crystal, case, theory, remark, result
formation of Ru* and F* from RuF* on the Ru(0001) surface with N preadsorbed at an areal density of 5.9 nm⁻², cell cross-section 1.02 nm^2, RPBE//rev-vdW-DF2, "the layer rearranges into a higher form than its reference, and a lower one may exist", "forward barrier Ea,fwd, referenced to the adsorbed reactant 1.20 eV; ETS − E(separately adsorbed products) 0.31 eV; difference in gas-referenced transition-state energy between the covered and clean surfaces (covered − clean) 0.51 eV"
CH3C(a) → CH3(a) + C(a) on the molybdenum (110) surface, -, rev-vdW-DF2, this method missed its lab check, "forward barrier Ea,fwd, referenced to the adsorbed reactant 1.43 eV"
CCF(a) → CF(a) + C(a) on the iridium (111) surface, -, RPBE//rev-vdW-DF2, the saddle has no imaginary mode on a rigid slab; DFT didn't follow the whole path, "forward barrier Ea,fwd, referenced to the adsorbed reactant 0.60 eV"
surface reaction AlF(ads) → Al(ads) + F(ads) on Rh(111), -, optB88-vdW//rev-vdW-DF2, the same calculation in rev-vdW-DF2 missed its lab check, "forward barrier Ea,fwd, referenced to the adsorbed reactant 2.25 eV; transition-state energy referenced to the vapour-phase reactant -0.88 eV"